[r²SCAN] intermetallic Cr2MnCo (F-43m, #216): interband part of Im ε(ω) at a photon energy of 0.5 eV = 60, interband part of Im ε(ω) at a photon energy of 0.75 eV = 19, interband part of Im ε(ω) at a photon energy of 1 eV = 17, interband part of Im ε(ω) at a photon energy of 1.25 eV = 27, interband part of Im ε(ω) at a photon energy of 1.5 eV = 24, interband part of Im ε(ω) at a photon energy of 2 eV = 31
[r2SCAN+rVV10] TlK2AsBr6 (R3, #146): dNN(As–Br) = 2.66 Å, dNN(Tl–Br) = 3.12 Å, dNN(K–Br) = 3.25 Å
[r2SCAN+rVV10] rubidium holmium bismuth sulfide Rb2HoBiS4 (P2/m, #10): dNN(Ho–S) = 2.75 Å, dNN(Bi–S) = 2.83 Å, dNN(Rb–S) = 3.26 Å
[r2SCAN+U] Na2TlFeF6 (R3): magnetic moment per atom = 0.00 μB/atom
[r2SCAN+rVV10] HgK2BrCl3 (R-3m, #166): electron effective mass m* = 0.50 m_e
[r²SCAN] barium platinum tin arsenide Ba2Pt4Sn3As (P-4m2, #115): formation energy from the elements = -0.83 eV atom⁻¹
[HSE06] magnesium zinc lead arsenide MgZnPbAs2 (P3m1, #156): calculated min. direct gap = 0.49 eV, bandgap calculated with spin–orbit coupling (SOC) = 0.00 eV
[r2SCAN+rVV10] yttrium scandium antimonide YSc2Sb (Cmcm, #63): cell volume per atom = 25.4 Å³/atom
[r2SCAN+rVV10 shifted to the HSE06 gap] RuK2Br4Cl2 (C2/m, #12): RI at 589 nm (16° from the c axis) = 2.22, b-axis refractive index at 589 nm = 2.26, RI at 589 nm (vibration direction 23° from a) = 2.36
[HSE06] Au2Na4AsP (Amm2, #38): calculated min. direct gap = 0.81 eV, bandgap calculated with spin–orbit coupling (SOC) = 0.68 eV, calculated minimum direct band gap with spin-orbit coupling = 0.72 eV
[r2SCAN+rVV10] cesium rubidium strontium bromide Cs2RbSrBr5 (Immm, #71): electron effective mass m* = 0.44 m_e
[r²SCAN] intermetallic ZrNiZn2 (Pmmn, #59): plasma frequency ωp = 3.97 eV, rms band velocity at the Fermi level = 3.99 ×10⁵ m/s, product of electrical resistivity ρ and carrier mean free path λ = 13.1 ×10⁻¹⁶ Ω m², min. plasma freq. = 3.29 eV, largest principal plasma frequency = 4.31 eV, ρ0λ along the best axis = 11.3 ×10⁻¹⁶ Ω m²
[r²SCAN] Ba2Zn2As2O (P63/mmc): arsenic 4p occupation number per atom = 4.7, centroid of the occupied As 4p PDOS (E_VBM = 0) = -1.69 eV, oxygen 2p occupation number per atom = 5.3, centroid of the occupied O 2p PDOS (E_VBM = 0) = -2.78 eV
[r2SCAN+rVV10 shifted to the HSE06 gap] C4H14Br4N2Pb (P-1, #2): n(589 nm) nearly ⊥ ab = 1.92, RI at 589 nm (vibration direction 24° from a) = 1.96, n(589 nm) at 23° from the b axis = 1.97
[r²SCAN] intermetallic ZrCu2Ga3 (Cmmm, #65): zirconium 4d occupation number per atom = 3.4, Zr 4d-band center vs. EF (occupied states) = -2.25 eV, copper 3d occupation number per atom = 9.7, Cu 3d-band center vs. EF (occupied states) = -3.26 eV, gallium 4s occupation number per atom = 1.1, Ga 4s-band center vs. EF (occupied states) = -6.69 eV
[HSE06] TlRu(SO4)2 (R-3): calculated bandgap energy = 2.68 eV
[r²SCAN] yttrium scandium silver carbide Y2ScAgC (P4/mmm, #123): mean net atomic charge of Y from Bader analysis = 1.62 e, mean net atomic charge of Sc from Bader analysis = 1.46 e, mean net atomic charge of Ag from Bader analysis = -2.28 e, mean net atomic charge of C from Bader analysis = -2.42 e
[r²SCAN] LaPt5Ga2 (Immm): interband part of Im ε(ω) at a photon energy of 3 eV = 14, interband part of Im ε(ω) at a photon energy of 5 eV = 7.0
[r²SCAN] intermetallic Sc2IrPd (P4/mmm, #123): CIELAB lightness = 73, CIE a* = 1, b* value = 16, chroma in the CIE L*a*b* colour space = 16
[r²SCAN] intermetallic Ti4Ir3Zn (Fmmm, #69): DOS at the Fermi level = 0.81 per eV per atom
[r²SCAN] CrCo2ZnC (P4/mmm): plasma frequency ωp = 3.57 eV, rms band velocity at the Fermi level = 2.72 ×10⁵ m/s, product of electrical resistivity ρ and carrier mean free path λ = 11.9 ×10⁻¹⁶ Ω m², min. plasma freq. = 2.44 eV, largest principal plasma frequency = 5.12 eV, ρ0λ along the best axis = 5.86 ×10⁻¹⁶ Ω m²
[r2SCAN+rVV10] Mg2SiSe4 (I-42m, #121): principal component of the electric field gradient at the selenium site = 25.7 ×10²¹ V/m², ηQ(Se) = 0.33
[r²SCAN] intermetallic PtAu3 (R-3m, #166): average volume of platinum atoms by Bader partitioning = 16.8 Å^3, average volume of gold atoms by Bader partitioning = 16.9 Å^3
[r²SCAN] scandium iron boride Sc3FeB7 (Cmcm, #63): maximum ρλ over the transport axes = 42.5 ×10⁻¹⁶ Ω m², current spin polarization = 15 %
[r²SCAN] Sc4Ni2PdZn (R-3m): mean net atomic charge of Sc from Bader analysis = 1.51 e, mean net atomic charge of Ni from Bader analysis = -1.51 e, mean net atomic charge of Pd from Bader analysis = -1.80 e, mean net atomic charge of Zn from Bader analysis = -1.22 e
[r²SCAN] Sc5Sb4S (I4/mmm): unscreened Drude plasma energy = 2.75 eV, minimum Drude plasma frequency over polarization directions = 1.97 eV, position of the lowest plasmon resonance = 16.09 eV, fraction of incident sunlight absorbed by an opaque specimen = 57 %, visible light transmission (VLT) through a 10 nm film = 31 %, bandwidth of hyperbolic dispersion = 0.00 eV
[r²SCAN] NiIr3 (P4/mmm): dNN(Ni–Ir) = 2.58 Å, dNN(Ir–Ir) = 2.70 Å
[r2SCAN shifted to the HSE06 gap] hafnium platinum aluminum antimonide Hf2Pt2AlSb (I-42d, #122): real part of the refractive index at 589 nm with the electric field perpendicular to c = 4.93, refractive index at 589 nm for light polarized along c = 4.95
[r²SCAN] thallium neptunium tungsten oxide Tl2NpW3O12 (R-3m, #166): cell volume per atom = 16.4 Å³/atom
[r²SCAN] intermetallic Ta2FePdSn2 (I-42d, #122): band gap pressure coefficient = 4.0 meV/GPa, calculated band gap volume deformation potential = -0.69 eV, calculated volume deformation potential of the minimum direct band gap = -1.14 eV, bulk modulus B = 170 GPa
[r²SCAN] intermetallic ZrNbCu2Sn4 (P4mm, #99), 119Sn Mössbauer spectrum: average isomer shift relative to CaSnO3 or SnO2 = 1.78 mm/s
[r²SCAN] copper nickel cobalt selenide CuNiCoSe4 (Imma, #74) (remark: metallic, and in good metals electrons carry most of the heat): bulk/shear modulus ratio = 2.68, longitudinal sound velocity = 4.69 km s⁻¹, shear wave velocity = 2.34 km s⁻¹, average elastic wave velocity vm = 2.63 km s⁻¹, ΘD = 299 K, theoretical minimum κL = 0.76 W m⁻¹ K⁻¹